DFT results

Task: estimate the LAK result for Ni₆PtGe₄ (space group P3m1) (remark: doubtful: it includes the strain energy of another functional's geometry).
Answer: E_f -0.11 eV atom⁻¹

Task: estimate the DFT-PBEsol result for SrCo₂O₃ (space group Cmmm).
Answer: E_f -1.43 eV atom⁻¹

Task: estimate the DFT-HSE06 result for PbSn₄S₂Te₃ (space group I4/mmm).
Answer: E_f -0.27 eV atom⁻¹

Task: estimate the DFT-HSE06 result for Cd₄SnS₃Te₂ (space group R3m) (remark: doubtful: it includes the strain energy of another functional's geometry).
Answer: E_f -0.43 eV atom⁻¹

Q: What does r²SCAN+rVV10 give for YNiAl₄Ga₂ (space group R3̄m)?
A: The E_f is -0.40 eV atom⁻¹.

Q: What does SCAN give for Al₄B₃P₃As₄ (space group R3m) (remark: doubtful: it includes the strain energy of another functional's geometry)?
A: The E_f is -0.18 eV atom⁻¹.

Q: What does MACE-MPA-0 (machine-learned potential) give for Ti2CrN (space group R3m)?
A: The E_f is -0.74 eV atom⁻¹.

Q: What does r²SCAN-L give for B₁₃P₂ (space group R3̄m)?
A: The E_f is 0.07 eV atom⁻¹.
In experiments on it, the formation enthalpy is -167 kJ/mol (298 K).

Q: What does MACE-MPA-0 (machine-learned potential) give for Sr₂HfSbO₆ (space group P2₁/c)?
A: The E_f is -2.83 eV atom⁻¹.

Task: estimate the DFT (LDA) result for WIr₂Co (space group Ama2) (remark: doubtful: it includes the strain energy of another functional's geometry).
Answer: E_f -0.26 eV atom⁻¹

Q: What does BLYP give for Ti3GaN2 (space group P63/mmc) (remark: doubtful: it includes the strain energy of another functional's geometry)?
A: The E_f is -1.29 eV atom⁻¹.

Task: estimate the DFT-r2SCAN result for BaRuN₃ (space group Cmcm) (remark: doubtful).
Answer: E_f -0.40 eV atom⁻¹